Task: estimate the LDA result for a neutral Li vacancy in LiFeP (space group P4/nmm) (24-atom cell).
Answer: density of electronic states g(E) within roughly 0.4 eV on either side of the Fermi level 0.660 states/eV per atom

In experiments on Pt (Fm-3m), the shear modulus is 61 GPa (fcc), the Young's modulus is 166 GPa (fcc), the C11 is 346.7 GPa (fcc, 298 K), the C12 is 254 GPa (fcc) and the C44 is 76.5 GPa (single crystal, 300 K).
Task: estimate the PW91 result for fcc Pt.
Answer: density of electronic states g(E) within roughly 0.4 eV on either side of the Fermi level 1.563 states/eV per atom, VRH shear modulus G 52.46 GPa, E_VRH 147.0 GPa, second-order elastic constant C11 303.2 GPa, second-order elastic constant C12 219.5 GPa and second-order elastic constant C44 60.97 GPa

Task: estimate the RPBE result for PdSe2 (space group Pa-3).
Answer: density of electronic states g(E) within roughly 0.4 eV on either side of the Fermi level 0.564 states/eV per atom

Task: estimate the LDA result for substitutional Pt on the Ni site (PtNi) in NiSi2 (space group Fm-3m) (1 in 8).
Answer: density of electronic states g(E) within roughly 0.4 eV on either side of the Fermi level 0.282 states/eV per atom

Q: What does PBE give for Au2CuSn (space group P4mm)?
A: The density of electronic states g(E) within roughly 0.4 eV on either side of the Fermi level is 0.281 states/eV per atom.

Q: What does PBE give for a neutral N interstitial in rock-salt HfN (space group Fm-3m) (32-atom cell)?
A: The density of electronic states g(E) within roughly 0.4 eV on either side of the Fermi level is 0.288 states/eV per atom.

Q: What does PBEsol give for a neutral Al vacancy (site 6 of 6) in Ta2WMoAl12 (space group Pmmm) (32-atom cell) (remark: doubtful)?
A: The density of electronic states g(E) within roughly 0.4 eV on either side of the Fermi level is 0.264 states/eV per atom.

Task: estimate the PBEsol result for substitutional Pt on the Ni site (PtNi) (site 4 of 7) in Fe3Co2Ni7 (space group Pmm2) (14.3% Pt).
Answer: density of electronic states g(E) within roughly 0.4 eV on either side of the Fermi level 0.845 states/eV per atom, spin polarization near E_F -46.30 %, net spin magnetization integrated over the cell 15.64 μB and maximum site-projected spin moment 2.873 μB

Task: estimate the PBE result for orthorhombic WP.
Answer: density of electronic states g(E) within roughly 0.4 eV on either side of the Fermi level 0.482 states/eV per atom

Task: estimate the PBE+D3(BJ) result for substitutional Sn on the Hf site (SnHf) (site 2 of 2) in Hf2ZrSe3Te3 (space group P3m1) (1 in 8).
Answer: density of electronic states g(E) within roughly 0.4 eV on either side of the Fermi level 0.238 states/eV per atom

Q: What does PBE give for substitutional In on the Ge site (InGe) (5-fold site) in LaIrGe3 (space group I4mm) (1 in 15)?
A: The density of electronic states g(E) within roughly 0.4 eV on either side of the Fermi level is 0.341 states/eV per atom.

Task: estimate the AM05 result for neutral antisite Cd on the Li sublattice (CdLi) (site 2 of 4) in Li4PdCdIn2 (space group R3m) (32-atom cell).
Answer: density of electronic states g(E) within roughly 0.4 eV on either side of the Fermi level 0.319 states/eV per atom

Q: What does LDA give for a neutral Pt vacancy (VPt) (next to 1 S and 5 Se) in Pt3S2Se4 (space group C2/m) (27-atom cell) (remark: doubtful: the cell, or its vacuum, may be too small for this result)?
A: The density of electronic states g(E) within roughly 0.4 eV on either side of the Fermi level is 0.227 states/eV per atom.

Q: What does AM05 give for substitutional N on the O site (NO) (site 6 of 8) in W2TiMoO8 (space group Cm) (12.5% N)?
A: The density of electronic states g(E) within roughly 0.4 eV on either side of the Fermi level is 0.208 states/eV per atom.

Task: estimate the r2SCAN result for substitutional As on the Ge site (AsGe) in Si2CGe (space group P3m1) (1 in 9).
Answer: density of electronic states g(E) within roughly 0.4 eV on either side of the Fermi level 0.178 states/eV per atom

Q: What does PBEsol give for a neutral N vacancy (site 3 of 3) in Zr6CN5 (space group P2/m) (24-atom cell)?
A: The density of electronic states g(E) within roughly 0.4 eV on either side of the Fermi level is 0.306 states/eV per atom.

Q: What does BLYP give for substitutional Zn on the Cu site (ZnCu) in IrCuAl4 (space group I422) (1 in 4)?
A: The density of electronic states g(E) within roughly 0.4 eV on either side of the Fermi level is 0.409 states/eV per atom.

Task: estimate the optB86b-vdW result for rock-salt ZrN (space group Fm-3m).
Answer: density of electronic states g(E) within roughly 0.4 eV on either side of the Fermi level 0.327 states/eV per atom

Q: What does r2SCAN give for Y2PtZn (space group P4/mmm)?
A: The density of electronic states g(E) within roughly 0.4 eV on either side of the Fermi level is 0.551 states/eV per atom.

Q: What does PBEsol give for substitutional Cu on the Si site (Cu_Si) (next to 5 Si, 3 Ti and 2 V) in Ti2V2GeSi7 (space group C2) (14.3% Cu)?
A: The density of electronic states g(E) within roughly 0.4 eV on either side of the Fermi level is 0.529 states/eV per atom.

Task: estimate the PBE result for Ta2W2C3N (space group Fmm2) (remark: doubtful).
Answer: density of electronic states g(E) within roughly 0.4 eV on either side of the Fermi level 0.345 states/eV per atom

Q: What does GFN1-xTB (tight binding) give for PbGe7 (space group P3m1)?
A: The density of electronic states g(E) within roughly 0.4 eV on either side of the Fermi level is 0.138 states/eV per atom.

Q: What does PBE+D3(BJ) give for a neutral W vacancy (VW) (site 2 of 3) in TaW3S8 (space group Pmm2) (24-atom cell)?
A: The density of electronic states g(E) within roughly 0.4 eV on either side of the Fermi level is 0.543 states/eV per atom.

Q: What does r2SCAN+SOC give for a neutral C interstitial in Y2BiO2 (space group I4/mmm) (under -0.75% of biaxial strain in the (001) plane (on the ordered crystal's own axes), 25-atom cell)?
A: The density of electronic states g(E) within roughly 0.4 eV on either side of the Fermi level is 0.212 states/eV per atom.

Task: estimate the PBEsol result for neutral antisite As on the In sublattice (AsIn) in Mo6InAs (space group Pm-3) (32-atom cell).
Answer: density of electronic states g(E) within roughly 0.4 eV on either side of the Fermi level 0.555 states/eV per atom

Q: What does PBEsol give for a neutral N vacancy (VN) (site 1 of 4) in ZrTi2N3 (space group P2/m) (24-atom cell)?
A: The density of electronic states g(E) within roughly 0.4 eV on either side of the Fermi level is 0.413 states/eV per atom.

Task: estimate the LDA result for pyrite-type PtBi2 (space group Pa-3).
Answer: density of electronic states g(E) within roughly 0.4 eV on either side of the Fermi level 0.415 states/eV per atom

Task: estimate the revPBE result for ScS (space group Immm).
Answer: density of electronic states g(E) within roughly 0.4 eV on either side of the Fermi level 0.512 states/eV per atom

Task: estimate the r2SCAN result for substitutional N on the O site (NO) in cubic BaMoO3 (4.17% N).
Answer: density of electronic states g(E) within roughly 0.4 eV on either side of the Fermi level 0.361 states/eV per atom

Q: What does PBE give for Co4HfZrSi3Ge (space group Amm2)?
A: The density of electronic states g(E) within roughly 0.4 eV on either side of the Fermi level is 0.619 states/eV per atom and the ΔH_mix relative to Co4HfZrSi4 (Cmmm) and Co4HfZrGe4 (Cmmm) is 2.827 meV per atom.

Task: estimate the PBEsol result for an isolated sheet of HfSn3Te4S4.
Answer: density of electronic states g(E) within roughly 0.4 eV on either side of the Fermi level 0.209 states/eV per atom

Task: estimate the rVV10 result for a neutral Mo vacancy (VMo) (next to 2 Mo, 1 Se and 5 Te) in a sheet of WMo3Se2Te6 (24-atom cell).
Answer: density of electronic states g(E) within roughly 0.4 eV on either side of the Fermi level 0.409 states/eV per atom